First-principles data

crystal & space group & theory & result \\
\hline
Cr$_{4}$Fe$_{5}$ intermetallic & I4/mmm & r2SCAN & crystallographic density D$_{x}$ 7.85 g/cm³ \\
ZnFeSnO4 & Imma & r²SCAN+U & elastic constant C$_{44}$ 77.0 GPa; elastic constant C$_{55}$ 64.9 GPa; elastic constant C$_{66}$ 3.3 GPa \\
SrYBi intermetallic & I4/mmm & r²SCAN+rVV10 & G 23.9 GPa; Young's modulus E 59.6 GPa; transverse contraction ratio 0.25; crystallographic density D$_{x}$ 6.17 g/cm³; incompressibility K 38.8 GPa; elastic anisotropy index Aᵁ 0.24 \\
SrCuScTe2S & Cmcm & r2SCAN & bulk modulus B$_{0}$ 53 GPa \\
Sc$_{8}$Te (scandium telluride) & P-62m & r2SCAN & plasma energy ħω_p 2.38 eV; square root of the mean-square Fermi velocity 2.30 ×10⁵ m/s; ρ$_{0λ}$ product 21.3 ×10⁻¹⁶ Ω m²; smallest intraband plasma frequency 1.21 eV; largest intraband plasma frequency 3.74 eV; figure of merit ρλ along the optimal transport axis 9.22 ×10⁻¹⁶ Ω m² \\
SrAg$_{4}$In$_{4}$ intermetallic & I4/m & r2SCAN & electric field gradient (EFG) V$_{zz}$ at strontium nuclei -4.13 ×10²¹ V/m²; EFG asymmetry parameter η at the Sr site 0.00; Sr NQCC (absolute value) 30.4 MHz; highest NQR transition frequency for Sr 5.07 MHz; electric field gradient (EFG) V$_{zz}$ at silver nuclei -5.01 ×10²¹ V/m²; EFG asymmetry parameter η at the Ag site 0.22 \\
Ba$_{2}$PaOsO$_{8}$ (barium protactinium osmium oxide) & P-1 & r2SCAN & magnitude of m$_{s}$(Os) with SOC 0.32 Bohr magnetons \\
K2US3 & C2/m & r²SCAN+rVV10 & E$_{form}$ -1.75 eV per atom \\
La$_{2}$Ga$_{5}$Al intermetallic & Amm2 & r2SCAN & G 44.5 GPa; Young's modulus E 110 GPa; transverse contraction ratio 0.23; crystallographic density D$_{x}$ 6.24 g/cm³; incompressibility K 68.7 GPa; elastic anisotropy index Aᵁ 0.42 \\
Ba$_{3}$La$_{2}$PuTe$_{6}$ (barium lanthanum plutonium telluride) & C2/m & r²SCAN+rVV10 & magnetic moment 0.50 μ_B/atom \\
LaY$_{3}$Sc intermetallic & C2/c & r2SCAN & E$_{form}$ 0.09 eV per atom \\
KLiHgSe$_{2}$ (potassium lithium mercury selenide) & C2/m & r²SCAN+rVV10 & effective hole mass parallel to b 0.83 m_e; a-axis hole effective mass 0.86 m_e; out-of-plane hole effective mass (⊥ ab) 5.0 m_e \\
TiV$_{5}$Mo$_{4}$ intermetallic & P4/mmm & r2SCAN & logarithmic volume derivative of the magnetic moment 7.63; incompressibility K 195 GPa \\
La$_{3}$InSn$_{4}$ intermetallic & Fmm2 & r2SCAN & N(E$_{F}$) with SOC 0.15 per eV per atom \\
Ba$_{4}$ZnO (barium zinc oxide) & Cmcm & r2SCAN & calculated energy gap 0.00 eV \\
Ca2Pd4Sb3 & Cmce & r2SCAN & E$_{form}$ -0.77 eV per atom \\
CaMgB$_{6}$O$_{8}$(OH)$_{6}$·3H$_{2}$O & P2/c & r2SCAN & hole effective mass along c 2.8 m_e; effective hole mass parallel to b 4.2 m_e; hole effective mass along a* 20 m_e \\
ScCsP$_{2}$Se$_{4}$S$_{3}$ & C2 & r²SCAN+rVV10 & energy separation between the two highest valence bands 0.07 eV \\
Ba5(BO3)3(CN) & C2221 & r²SCAN shifted to the HSE06 gap & refractive index extrapolated to infinite wavelength 1.73; high-frequency relative permittivity 3.00; RI at 589 nm 1.75; double refraction at long wavelengths 0.031; Δn at 589 nm 0.033; Abbe coefficient 53 \\
SrCaS2 & P4/mmm & r²SCAN+rVV10 shifted to the HSE06 gap & direct optical absorption onset E$_{onset}$ at 1 μm⁻¹ 3.91 eV; calculated onset–gap separation (E$_{onset}$ − E$_{gap}$) 0.50 eV; direct optical absorption onset E$_{onset}$ at 10 μm⁻¹ 4.18 eV; direct optical absorption coefficient α at λ = 589 nm 0.00 per μm; photovoltaic efficiency limit of a 0.5 μm film from direct optical transitions 0.2 % \\
La$_{2}$VZnN (lanthanum vanadium zinc nitride) & P4/mmm & r2SCAN & average interband contribution to Im(ε) in the 800–2500 nm range 28 \\
FeNi4 & I4/m & r2SCAN & D(E$_{F}$) 1.01 per eV per atom \\
Ti$_{2}$Ni$_{2}$In intermetallic & P4/mbm & r2SCAN & In 5p PDOS per atom integrated over occupied states 2.7; occupied In 5p band centre relative to E$_{F}$ -3.26 eV \\
GaC$_{3}$H$_{7}$S$_{2}$ & P-1 & r²SCAN+rVV10 & C–H nearest-neighbor distance 1.09 Å; C–S nearest-neighbor distance 1.83 Å; Ga–C nearest-neighbor distance 1.94 Å \\